formula; space group; method; result
Pb₃Si₃CGe₅; P3m1; PET-OMat-S (machine-learned potential); "shear modulus (Hill average) 26.59 GPa; Young's modulus (Hill average) 68.16 GPa; elastic constant C11 86.22 GPa; elastic constant C12 29.25 GPa; elastic constant C13 35.83 GPa; elastic constant C33 95.93 GPa"
B2 FeCo; -; EAM (force field); "shear modulus (Hill average) 68.39 GPa; Young's modulus (Hill average) 183.0 GPa; elastic constant C11 221.9 GPa; elastic constant C12 170.9 GPa; elastic constant C44 129.1 GPa"